Simulation summary

At the the study of a defect (r2SCAN, against HSE06's band edges, with one trapped carrier's self-interaction removed) level, zinc-site lithium in PbMg₄Zn₁₄Sn₃Te₂O₃₂ (C2, #5) shows a dopant's formation energy in mid-gap of 0.61 eV.
At the the study of a defect (r2SCAN, against HSE06's band edges, with one trapped carrier's self-interaction removed) level, magnesium-site lithium in Mg₃B₂N₄ (Ccce, #68) shows a dopant's formation energy in mid-gap of 1.78 eV.
According to the study of a defect (r2SCAN+rVV10, against HSE06's band edges, with one trapped carrier's self-interaction removed), tellurium-site antimony in MgTe₂O₅ (Pbcn, #60) has a dopant's formation energy in mid-gap of 0.65 eV.
At the the study of a defect (r2SCAN, against HSE06's band edges, with one trapped carrier's self-interaction removed) level, germanium-site gallium in BaGeN₂ (Cmce, #64) shows a dopant's formation energy in mid-gap of 0.50 eV.